crystal, space group, case, functional, remark, result
monoclinic HfO2, P21/c, "interstitial O, charge +2, atom: O with 2 O at 1.47 to 1.51 Å and 2 Hf at 2.27 to 2.60 Å, part of the defect", HSE06 ΔSCF on r2SCAN geometries, such values missed their lab check, O 1s core-level shift with respect to the site-averaged pristine bulk value 6.03 eV
gas-phase ligand-exchange reaction YCl3 + AlH3 → YHCl2 + AlH2Cl, -, -, collision-limit rate theory on PBE0-D3(BJ)//ωB97X-D3(BJ), "not checked against measurements; no saddle was found, and the real rate may be far lower; the pair may be trapped as a complex", log10 of an upper bound on the high-pressure-limit rate coefficient in cm³ molecule⁻¹ s⁻¹ at 100 °C -17.7; log10 of an upper bound on the high-pressure-limit rate coefficient in cm³ molecule⁻¹ s⁻¹ at 200 °C -15.6; log10 of an upper bound on the high-pressure-limit rate coefficient in cm³ molecule⁻¹ s⁻¹ at 300 °C -14.1; log10 of an upper bound on the high-pressure-limit rate coefficient in cm³ molecule⁻¹ s⁻¹ at 400 °C -13.1
amorphous In-Ga oxide (In:Ga = 1:5), -, "In atom (neighbours O at 2.12, 2.14, 2.17, 2.24 and 2.45 Å; nearest metal Ga at 3.09 Å; 2.21 Å from the defect) with the most spin in its sphere at an O vacancy (charge +1; the missing O was bonded to 2 In and 2 Ga; nearest metals Ga at 2.1 Å, In at 2.2 Å, In at 2.2 Å, Ga at 2.6 Å and Ga at 3.1 Å)", r2SCAN, a learned potential made the glass; this form is never the stable one in HSE06, local s spin magnetization inside the PAW sphere 0.065 electrons; on-site p spin magnetisation within the PAW radius 0.034 electrons; net spin of d character in the atom's projector augmented-wave sphere 0.007 electrons
reduced-density amorphous InGaZnO4 (ρ = 4.75 g cm⁻³), -, "O atom (neighbours Ga at 1.83 Å (which has 4 O), Zn at 1.90 Å (4 O), Ga at 1.96 Å (3 O); 2.8 Å from the defect) at interstitial H (charge -1; as H on metal; nearest metals Ga at 1.5 Å, Ga at 3.6 Å, Ga at 3.6 Å and Zn at 3.9 Å)", HSE06 on r2SCAN geometries, such values missed their lab check; a learned potential made the glass; usually not the lowest form at this charge, ¹⁷O quadrupolar coupling constant C_Q 5.93 MHz; asymmetry parameter of the nuclear quadrupole interaction 0.46
gas-phase reaction HfI4 + cyclo[OSiH2OSiH2OSiH2OSiH2] → Hf(OSiH2OSiH2OSiH2OSiH2I)I3, -, second reactant: a molecular model of a siloxane ring of four Si; surface modeled: silica, PW6B95-D3(BJ)//ωB97X-D3(BJ), "not checked against measurements; another of the model's groups binds in the highest saddle, which may lie too low", singlet TS enthalpy relative to isolated reactants (T = 298 K) 14.8 kJ mol⁻¹
anatase-type TiO2, -, "-0.5% biaxially strained (001) film, I41/amd structure, axes as in the parent anatase cell, a ≤ b, single-domain fixed-strain response at 0 K", LDA, the same calculation in r2SCAN+rVV10 missed its lab check, isotropic average of the static dielectric tensor 41.4; out-of-plane static dielectric constant 27.5; static κ along the a axis 48.4; static relative permittivity along the b axis 48.4; total (ionic + electronic) dielectric constant in the c direction 27.5
SnF4(001) slab, -, "ligand transfer F* + SiCl4 → Cl* + SiFCl3, which hands Cl to a top Sn atom (originally bonded to 6 F), A = 1.65 nm² per surface cell", ωB97M-V//r2SCAN+rVV10, not checked against measurements, "adsorption energy E_ads prior to reaction, with negative values for exothermic adsorption -0.35 eV; overall reaction energy, separated reactants to separated products -0.88 eV; reaction energy from the separated reactants to the adsorbed products, before desorption -1.30 eV; E_des of the gaseous product 0.42 eV"
beta-silicon nitride, -, "interstitial oxygen atom (O_i), lowest-energy structure taken separately for each charge", r2SCAN, one charge would lose its carrier to a band; not checked against measurements, trap level E_t − E_v (+/0) -0.55 eV; pressure coefficient of the (+1/0) charge transition level with respect to the valence band edge -48 meV/GPa; d[E_C − ε(+1/0)]/dP 62 meV/GPa
the reaction CH2CH* → CH2* + CH* on Ir(111), -, -, RPBE//rev-vdW-DF2, -, activation energy from the adsorbed reactant 1.18 eV
gaseous GaMe2(vinyl), -, name: dimethyl(vinyl)gallium, CCSD(T)//ωB97X-D3(BJ), not checked against measurements; the ion is at best metastable, adiabatic electron affinity E_ea 0.01 eV; vertical detachment energy of the anion 0.70 eV
dissociation step *CH2CHC → *CH2 + *CHC on the (100) facet of CoSi terminated by both Co and Si, -, -, harmonic transition-state theory on RPBE//rev-vdW-DF2, -, log10 of the rate constant of the forward reaction in s⁻¹ at 200 °C -2.4; log10 of the rate constant of the forward reaction in s⁻¹ at 300 °C 0.3; log10 of the rate constant of the forward reaction in s⁻¹ at 400 °C 2.2; log10 of the reverse reaction rate per site in s⁻¹ at unit coverages and 300 °C 4.6
zinc blende boron phosphide, -, "beryllium-for-boron substitution (BeB), charge state -1, free-carrier scattering neglected", r2SCAN + T-matrix and Boltzmann transport, this method missed its lab check on dopants that give free carriers, defect concentration at which κ_latt(300 K) is 10% below its defect-free value 2.4e+19 cm^-3; defect concentration at which κ_latt(300 K) is 50% below its defect-free value 3.9e+20 cm^-3
"carbon dangling bond (C on a top-layer Si site, with three C neighbors) near the interface between SiO2 and the polar faces of 4H-SiC (model 4)", -, "0.9 Å into the 4H-SiC from interface 1, the Si face, (0001), of 4H-SiC against SiO2, total charge +1, reaction: C-H + H in a bond of the channel → bare C + H2", r2SCAN, one path at one site in one model; the bonds that change differ from those named; the reactants have a lower arrangement; the same calculation in HSE06 missed its lab check, "energy of the initial state relative to the neutral dangling bond alone, H2 in the gas and a hole at the valence edge of 4H-SiC -1.84 eV"
"fluorinated wurtzite ZnO(10-10), with 11.9 F per nm²", -, "ligand transfer F* + GeCl4 → Cl* + GeFCl3, which hands Cl to a top Zn atom (originally bonded to 4 F and 1 O), 1.34 nm² cell", r2SCAN+rVV10, "the surface is metastable, as it has a lower form", "q_Bader(Zn, reacting atom) at the TS 1.41 e; q_Bader(F, reacting atom) at the TS -0.77 e; q_Bader(Ge, reacting atom) at the TS 2.04 e; q_Bader(Cl, reacting atom) at the TS -0.52 e"
nickel monosilicide, Pnma, "platinum-for-nickel substitution (PtNi), rich limits from the elemental reference phases or the onset of spontaneous vacancy formation, neglecting secondary compound phases", RPBE on r2SCAN geometries, not checked against measurements, "Pt impurity formation energy in the Ni-rich limit, referenced to bulk Pt -0.26 eV; Pt impurity formation energy in the Si-rich limit, referenced to bulk Pt -1.19 eV"
gas-phase reaction Al(C2H5)Br2 → AlHBr2 + C2H4, -, -, r2SCAN+rVV10//PBE0-D3(BJ), the same calculation in ωB97M-V missed its lab check on main-group barriers; the saddle lies below the separated products, ΔH‡ at 298 K for one step 134.3 kJ mol⁻¹